Simulation summary

## ordered Mg0.8Cd0.2Te [P3m1, trigonal]
GLLB-SC results
electronic band gap (DFT, GLLB-SC): 2.76 eV

## PbSnTe2 [P4/mmm, tetragonal], (001)-oriented surface
r2SCAN+rVV10 results
surface formation energy: 0.34 J/m²

## ordered Sb2Te1.5Se1.5 [Cm, monoclinic]
the study of doping limits (r2SCAN+rVV10, against HSE06's band edges) results
CBM energy minus n-type Fermi-level pinning energy: 0.09 eV
EF − EV at the p-type doping limit: -0.46 eV
doping limit (lesser of n-type and p-type): -0.46 eV

## Sc2TiN3 [I4/mmm, tetragonal], (001)-oriented surface
r²SCAN results
E_vac − EF: 2.02 eV